Computed values

Within optB88-vdW, a neutral Zr vacancy in Zr2AgZn6 (space group P6/mmm) (27-atom cell) is found to have a density of states within about 0.4 eV of the Fermi level of 0.542 states/eV per atom.
In substituting for Ge in inverse Heusler Mn2CoGe (space group F-43m) (1 in 8) was studied in r2SCAN (remark: doubtful: the run may have ended in a false, metastable or unconverged electronic or spin state), where its density of states within about 0.4 eV of the Fermi level equals 0.457 states/eV per atom, its spin polarisation near the Fermi level equals -18.95 %, its net spin moment of the cell equals 70.96 μB and its largest spin moment on one atom equals 3.834 μB.
A P_Se center in a sheet of PtS4Se2Ta2 (1 in 10) was studied in HSE06, where its density of states within about 0.4 eV of the Fermi level equals 0.097 states/eV per atom.
An O_C center (next to 3 Ta and 3 Zr) in C5Ta2WZr2 (space group C2/m) (1 in 15) was studied in r2SCAN, where its density of states within about 0.4 eV of the Fermi level equals 0.263 states/eV per atom.
Within LDA, Fe5Mn3 (space group R-3m) (remark: not the ground state; doubtful) is found to have a density of states within about 0.4 eV of the Fermi level of 1.587 states/eV per atom.
La4GeTe3 (space group Cmmm) was studied in r2SCAN+SOC, where its density of states within about 0.4 eV of the Fermi level equals 0.449 states/eV per atom.
In3NPSb (space group Cm) was studied in LDA, where its density of states within about 0.4 eV of the Fermi level equals 0.149 states/eV per atom.
Within HSE06, C8NbTa4V3 (space group Pmm2) is found to have a density of states within about 0.4 eV of the Fermi level of 0.322 states/eV per atom.
Within optB88-vdW, a neutral N_i center in Al2C3Nb2Ti3 (space group R-3m) (40-atom cell) is found to have a density of states within about 0.4 eV of the Fermi level of 0.407 states/eV per atom.
La2Fe2GeSi (space group P4mm) was studied in SCAN, where its density of states within about 0.4 eV of the Fermi level equals 0.805 states/eV per atom.
Within v2-sregTM, Ag2Al15NiTi3 (space group Cm) is found to have a density of states within about 0.4 eV of the Fermi level of 0.484 states/eV per atom.
Within MS-B86bl, a Cd_Mg center in Ag4CaMg (space group F-43m) (1 in 4) is found to have a density of states within about 0.4 eV of the Fermi level of 0.464 states/eV per atom.
A neutral V_Se center in LaSSeY (space group R3m) (28-atom cell) was studied in HSE06, where its density of states within about 0.4 eV of the Fermi level equals 0.393 states/eV per atom.
Within r2SCAN, a Bi_Ta center in Cu3Au-type Ir3Ta (1 in 8) is found to have a density of states within about 0.4 eV of the Fermi level of 0.391 states/eV per atom.
Within r2SCAN+D3(BJ)-ATM, a neutral V_In center in In2NTi6 (space group P-3m1) (27-atom cell) is found to have a density of states within about 0.4 eV of the Fermi level of 1.139 states/eV per atom.
Within r2SCAN, a neutral V_Hf center in Hf2Ni9Sn (space group P4/mmm) (48-atom cell) is found to have a density of states within about 0.4 eV of the Fermi level of 0.788 states/eV per atom.
Within r2SCAN, Ag substituting for Al (site 1 of 3) in TiAl2 (space group Cmmm) (1 in 24) is found to have a density of states within about 0.4 eV of the Fermi level of 0.466 states/eV per atom.
Within PBEsol, a neutral W-on-Co antisite in WCoPt (space group Imm2) (27-atom cell) is found to have a density of states within about 0.4 eV of the Fermi level of 0.860 states/eV per atom.
A neutral Au_In center (4-fold site) in Au3CuIn2Sn3 (space group P3m1) (36-atom cell) was studied in vdW-DF-cx, where its density of states within about 0.4 eV of the Fermi level equals 0.358 states/eV per atom.
A Sc_Hf center in GaHfPt (space group P-62c) (1 in 12) was studied in MS1, where its density of states within about 0.4 eV of the Fermi level equals 0.342 states/eV per atom.
Within PBEsol, a neutral Sn_Ru center in Ru3S2Sn2 (space group R-3m) (28-atom cell) is found to have a density of states within about 0.4 eV of the Fermi level of 0.627 states/eV per atom.
Within HSE12, a W_Zr center in As2MgZr2 (space group P4/mbm) (1 in 12) is found to have a density of states within about 0.4 eV of the Fermi level of 0.307 states/eV per atom.
Sc3SnO (space group Pm-3m) was studied in HSEsol, where its density of states within about 0.4 eV of the Fermi level equals 0.785 states/eV per atom.
A neutral Mn vacancy in MnFe3Ni4 (space group P2/m) (32-atom cell) was studied in PBEsol, where its density of states within about 0.4 eV of the Fermi level equals 1.025 states/eV per atom, its spin polarisation near the Fermi level equals -8.86 %, its net spin moment of the cell equals 49.13 μB and its largest spin moment on one atom equals 3.096 μB.